{"compound": "monoclinic Hf2ZrS2TeSe3", "space_group": "Cm", "method": "rVV10", "E_mix (ref. Hf2ZrS2Se4 and Hf2ZrS2Te4, both C2/m) [meV per atom]": 6.885}